DFT results

Calculations on a (100) film of Ga5As2Sb3 (about 8 Å thick ({110} on the underlying cubic axes)) with r2SCAN+rVV10 yield an electron affinity of 4.0 eV.

With GGA-PBEsol, we obtain for the CaMg2Bi2(0001) surface in #164 (22.8 Å thick layer) an electron affinity of 3.1 eV.

With HSE06@PBE, we obtain for the Ga2PAs(1 1 0) surface in #26 (3.4 Å thick layer) an electron affinity of 3.2 eV.

With LDA, we obtain for the (100) surface of LiSbF2Br2 in Pmn21 (7.8 Å film) an electron affinity of 3.9 eV.